1. wolframite-type scandium tantalate (001), film thickness 10.3 Å: PBE ionization potential 6.71 eV
2. GeSi3 (Imm2), (010) surface, 19.2 Å film, hydrogen-capped: rev-vdW-DF2 ionization potential 4.51 eV